DFT results

Q: What does DFT-r2SCAN give for Pt12 Ta1 Y3 in P4/mmm, #123?
A: The mean atoms-in-molecules (AIM) basin volume for Y is 12.2 Å³, the mean atoms-in-molecules (AIM) basin volume for Ta is 11.7 Å³ and the mean atoms-in-molecules (AIM) basin volume for Pt is 18.4 Å³.

Q: What does r²SCAN+rVV10 give for C28H28CuN14 in P-1, #2?
A: The mean atoms-in-molecules (AIM) basin volume for Cu is 9.6 Å³, the mean atoms-in-molecules (AIM) basin volume for C is 10.3 Å³, the mean atoms-in-molecules (AIM) basin volume for N is 13.4 Å³ and the mean atoms-in-molecules (AIM) basin volume for H is 5.9 Å³.

Task: estimate the DFT-r2SCAN result for Ca1 Co1 Zn3 in Cmcm, #63.
Answer: mean atoms-in-molecules (AIM) basin volume for Ca 14.1 Å³, mean atoms-in-molecules (AIM) basin volume for Co 15.6 Å³ and mean atoms-in-molecules (AIM) basin volume for Zn 18.4 Å³

Q: What does DFT-r2SCAN give for F8 Gd2 Sr1 in C2/m, #12?
A: The mean atoms-in-molecules (AIM) basin volume for Sr is 16.8 Å³, the mean atoms-in-molecules (AIM) basin volume for Gd is 13.6 Å³ and the mean atoms-in-molecules (AIM) basin volume for F is 13.4 Å³.

Q: What does DFT-r2SCAN give for CaYRhPt in F-43m?
A: The mean atoms-in-molecules (AIM) basin volume for Ca is 12.1 Å³, the mean atoms-in-molecules (AIM) basin volume for Y is 14.7 Å³, the mean atoms-in-molecules (AIM) basin volume for Rh is 25.4 Å³ and the mean atoms-in-molecules (AIM) basin volume for Pt is 28.5 Å³.

Task: estimate the r²SCAN+rVV10 result for CuC10N2H8Br4 in P-1, #2.
Answer: mean atoms-in-molecules (AIM) basin volume for N 11.9 Å³, mean atoms-in-molecules (AIM) basin volume for H 6.4 Å³, mean atoms-in-molecules (AIM) basin volume for Cu 12.2 Å³, mean atoms-in-molecules (AIM) basin volume for C 10.6 Å³ and mean atoms-in-molecules (AIM) basin volume for Br 36.2 Å³

Q: What does DFT-r2SCAN give for O28 Ta5 Y11 in C2/m, #12?
A: The mean atoms-in-molecules (AIM) basin volume for Y is 12.3 Å³, the mean atoms-in-molecules (AIM) basin volume for Ta is 10.2 Å³ and the mean atoms-in-molecules (AIM) basin volume for O is 13.7 Å³.

Q: What does DFT-r2SCAN give for TlSrIO6 in P-31c?
A: The mean atoms-in-molecules (AIM) basin volume for Tl is 16.4 Å³, the mean atoms-in-molecules (AIM) basin volume for Sr is 18.0 Å³, the mean atoms-in-molecules (AIM) basin volume for I is 8.5 Å³ and the mean atoms-in-molecules (AIM) basin volume for O is 15.8 Å³.